DFT results

BeMg4Te5 [I-4] | v2-sregTM | electron effective mass: 0.40 m_e